O_i in amorphous InGaZnO4, mean over sites by HSE06 (remark: a learned potential made the glass; not checked against measurements; it may sooner change its charge at some sites; a lower hop is often missed) → lowest single-hop barrier (charge -2, the spare oxide ion moves on) 0.94 eV
interstitial N2 in a-InGaZnO with In:Ga:Zn = 5:1:3, mean over sites beside voids by HSE06 (remark: a learned potential made the glass; not checked against measurements; a lower hop is often missed; one hop doesn't show how mobile it is) → lowest single-hop migration barrier of N2 in charge state 0 1.40 eV
V_O filled by one H in amorphous In-Y-O, In:Y = 5:1, mean over sites by DD-PBE0 (remark: a learned potential made the glass; not checked against measurements; in r2SCAN it would probably ionise first at some sites) → lowest single-hop barrier from metal-bound H to hydroxyl, charge state +1 1.17 eV, easiest single-hop barrier for hydrogen migration among the metal cations, charge state +1 1.33 eV
interstitial N2 in a-InGaZnO with In:Ga:Zn = 3:1:1, mean over sites beside voids by HSE06 (remark: a learned potential made the glass; not checked against measurements; a lower hop is often missed; one hop doesn't show how mobile it is) → lowest single-hop migration barrier of N2 in charge state 0 2.27 eV
interstitial F in amorphous In-Ga oxide (In:Ga = 1:1), mean over 4 sites with 3 In around the defect's anion by HSE06 (remark: a learned potential made the glass; not checked against measurements; a lower hop is often missed; one hop doesn't show how mobile it is) → minimum F jump barrier, charge state -1 0.79 eV
interstitial N2 in a-InGaZnO with In:Ga:Zn = 3:2:1, mean over sites beside voids by HSE06 (remark: a learned potential made the glass; not checked against measurements; a lower hop is often missed; one hop doesn't show how mobile it is) → lowest single-hop migration barrier of N2 in charge state 0 1.59 eV
H interstitial in an amorphous Sn-Zn mixed oxide (Sn:Zn = 1:1 by moles of metal), mean over sites by HSE06 (relaxed in HSE06) (remark: a learned potential made the glass; not checked against measurements; only 5 of 18 sites gave a value; in r2SCAN it would probably ionise first at most sites; a larger cell would probably lower r2SCAN's barrier at some sites) → lowest single-hop barrier from metal-bound H to hydroxyl, charge state -1 0.77 eV
H_i in a-InGaSnZnO (In:Ga:Sn:Zn = 2:1:1:2), mean over 3 sites with 2 Zn around the site by HSE06 (remark: a learned potential made the glass; not checked against measurements; in r2SCAN it would probably ionise first at some sites) → easiest single-hop barrier for hydrogen migration among the metal cations, charge state -1 0.92 eV
interstitial Cl in amorphous In-Ga-Zn oxide (In:Ga:Zn = 1:2:1), mean over sites by HSE06 (remark: a learned potential made the glass; not checked against measurements; a lower hop is often missed; one hop doesn't show how mobile it is) → minimum Cl jump barrier, charge state -1 1.30 eV